[DFT-HSE06] CsNdSe₂ (space group P6₃/mmc) (remark: 4f levels left out): computed lowest direct bandgap = 3.16 eV, computed band gap with SOC = 2.48 eV
[DFT-r2SCAN] Fe₂Pd₅ (space group C2/c): total magnetic moment per atom = 1.18 μB/atom